Computed values

ruthenium monosilicide (Pm-3m), Ru-site Co (Co_Ru)
functional: RPBE
remark: not checked against measurements; it's magnetic in only some functionals
formation energy above that of the most favorable Co site, at the Ru-rich extreme where the formation energy of a native defect falls to zero: 0.00 eV
formation energy above that of the most favorable Co site, at the Si-rich extreme where the formation energy of a native defect falls to zero: 0.00 eV
formation energy above that of the most favorable Co site, for chemical potentials at the middle of their allowed range: 0.00 eV

diamond cubic Si (Fd-3m), Se on Si's site, with the pure elements as reservoirs
functional: r²SCAN with HSE06 band edges
remark: not checked against measurements
defect formation enthalpy with the Fermi energy at midgap: 1.22 eV
ground-state defect charge for EF − EV = Eg/2: 1 e

Ru(0001), with a quarter layer of O in hcp hollows (2×2), C atom (bonded to 3 H and N; one of 3 alike) of intact adsorbed NMe3, coverage 0.99 per nm²
functional: PBEsol ΔSCF on r²SCAN+rVV10 geometries
remark: not checked against measurements
core-level C 1s binding-energy shift (relative to C bonded to 3 H and N in gaseous NMe3, after adding the adsorbate-free surface's work function): -0.74 eV

a-InGaZnO4 at a low density of 5.24 g/cm³, O atom (bonded to 2 In and 1 Zn; 3.94 Å from the defect) at an O vacancy (charge 0; the missing O was bonded to 3 In and 1 Zn; nearest metals In at 1.5 Å, In at 2.0 Å, Zn at 2.8 Å, In at 2.8 Å and In at 3.3 Å)
functional: LAK on r²SCAN geometries
remark: such values missed their lab check; a learned potential made the glass
¹⁷O QCC (C_Q): 3.76 MHz

amorphous Si3N4 surface with 4.3 NH2 nm⁻² and 4.3 NH nm⁻², (ethylcyclopentadienyl)(pyrrolyl)ruthenium adsorbed on a full inhibitor layer of acetic acid (bound by AcOH + NH2* → C2H3O2* + NH3; 4.3 per nm²), less one molecule per cell,, 1.16 nm² surface unit cell, gas-phase pressure of 10 Pa
functional: transition-state theory on HSE06-D3(BJ)//r²SCAN+rVV10
remark: not checked against measurements; one patch of a glass that a learned potential made; the slab has a lower form; with estimated vibrations
log10 of the equilibrium fractional coverage by the intact molecule at 250 °C, ignoring reactions: -4.6

amorphous hydrogenated silicon-rich nitride (SiN:H) with 13 atomic percent hydrogen (simulation cell Si52N56H16), reaction Si-N + H2O → Si-OH + H-N of one molecule with one Si-N bond, attack on Si bonded to 4 N, cleaving one typical 1.71 Å bond to N that links 3 Si, at 105° and 117° to that bond
functional: PBE0-D3(BJ) on r²SCAN+rVV10 geometries
remark: the glass is a bond-switching model; the attacked bond doesn't fully break
calculated E_LUMO − E_HOMO at Γ for the TS cell: 3.92 eV
calculated band gap Eg of the simulation cell (Γ point, product): 3.99 eV

amorphous mixed oxide of indium, gallium and zinc in the atomic proportions 1:3:2, O atom (neighbours Ga at 1.87 Å (which has 4 O), Ga at 1.92 Å (3 O), In at 2.09 Å (5 O); 2.3 Å from the defect) at an O vacancy (charge 0; the missing O was bonded to 1 In, 1 Ga and 1 Zn; nearest metals Ga at 1.4 Å, Zn at 1.6 Å, In at 2.4 Å, Ga at 3.1 Å and In at 3.4 Å)
functional: r²SCAN with half a core hole
remark: such values missed their lab check; a learned potential made the glass
O K-edge onset energy relative to that of the same atom in the defect-free cell: -1.05 eV
O K-edge XAS centroid shift vs. the same atom in the defect-free structure: -0.50 eV

gas-phase ion-pair formation e⁻ + V(OMe)3 → V(OMe)2⁺ + OCH3⁻ + e⁻
functional: ωB97M-V//ωB97X-D3(BJ)
remark: not checked against measurements
thermochemical threshold at 0 K: 8.96 eV

interstitial O in amorphous In-Ga-Zn oxide (In:Ga:Zn = 1:4:1), at a site where it rests at charge 0 as a peroxide ion, with O bonded to Ga at 1.89 Å, In at 2.11 Å, and O bonded to Ga at 1.94 Å, Zn at 2.10 Å
functional: DFT-HSE06
remark: a learned potential made the glass; not checked against measurements, and a related check on crystals missed; a single hole may be bound too weakly; one site in one model
(0/1-) charge transition level below the CBM: 1.20 eV
(1-/2-) charge transition level below the CBM: 1.43 eV
(0/1-) charge transition level above the VBM: 1.78 eV
(1-/2-) charge transition level above the VBM: 1.55 eV

alpha-calcium metal, relaxed using the r2SCAN functional
functional: LAK + Boltzmann transport with a constant relaxation time
remark: the same calculation in r2SCAN missed its lab check on Hall coefficients for a constant mean free path
ordinary low-field Hall coefficient RH at 295 K (negative for electrons): -3.94 ×10⁻¹⁰ m³/C

aqueous conversion of [Ce(HO2)2(H2O)5]²⁺ (distorted tricapped trigonal prismatic, singlet, ligand bound by 2 O and 2 OH, protonated at coordinated O ×2) to [Ce(HO2)2(H2O)6]²⁺ (bicapped square antiprismatic, singlet, ligand bound by 2 O and 2 OH, protonated at coordinated O ×2), balanced by liquid water; ligand, in any protonation state: peroxide
functional: PBE0-D3(BJ)/SMD//B3LYP-D4 with no outer waters
remark: not checked against measurements
Gibbs energy change under standard-state conditions at 25 °C: 7.7 kJ mol⁻¹

gaseous CH3NCH
functional: ωB97M-V//ωB97X-D3(BJ)
remark: not checked against measurements
adiabatic ionisation potential (AIP): 6.25 eV

bixbyite indium sesquioxide (Ia-3), migration of the Y_In–V_In pair, path: the lowest for long-range travel, charge -3
functional: DFT-PBEsol
remark: a rival form or path lies close; not checked against measurements
migration volume ΔVm = ∂Em/∂P: -1.2 Å3
strain derivative of the migration barrier for biaxial strain in the (001) plane (tensile positive), minimum over orientations: -143 meV/%
dE_m/dε for in-plane biaxial strain, (001) plane (ε > 0 in tension, max. over orientations): 162 meV/%
minimum strain derivative of the migration barrier over orientations, uniaxial stress along [110] (tensile strain positive): -57 meV/%
upper limit over orientations of the slope of hopping barrier versus tensile strain, uniaxial loading along [110]: 96 meV/%

alpha-quartz SiO2 (P3221), Be on Si's site, charge -1, spin 1/2, about C1 symmetry, nucleus: O with 1 Si at 1.61 Å and 1 Be at 1.65 Å, with the most spin
functional: DFT-HSE06
remark: the sign means little, as η is near 1
¹⁷O CQ: 7.98 MHz
asymmetry parameter η: 0.96

CsCl-type NiAl(110) with an ordered adlayer of one H atom per primitive surface cell, primitive surface unit cell
functional: r²SCAN + Boltzmann transport
remark: this method missed its lab check on pure metals; the layer's order was imposed; the layer has no moiré or disorder to scatter from
surface diffuseness 1 − p (0 = fully specular): 0.807
current-direction-averaged slope of film resistivity versus inverse thickness per surface, thick-film limit: 11.17 μΩ cm nm
one surface's contribution to (ρ − ρ0)d in a thick film with current along [001]: 7.71 μΩ cm nm
one surface's contribution to (ρ − ρ0)d in a thick film with current along [1-10]: 14.63 μΩ cm nm

amorphous mixed oxide of indium, gallium and zinc in the atomic proportions 2:3:1, In atom (neighbours O at 2.12, 2.13, 2.15, 2.21 and 2.24 Å; nearest metal Ga at 3.05 Å; 2.33 Å from the defect) at an O vacancy (charge +1; the missing O was bonded to 2 In and 2 Ga; nearest metals Ga at 1.9 Å, In at 2.3 Å, Ga at 2.5 Å, In at 2.8 Å and In at 3.6 Å)
functional: LAK on r²SCAN geometries
remark: a learned potential made the glass; it may ionize in a larger cell; this form is never the stable one in HSE06
s-like net spin within the atom's PAW radius: 0.009 electrons
p-projected spin density integrated over the atomic PAW sphere: 0.007 electrons
d-orbital spin population in the atom's PAW sphere: 0.005 electrons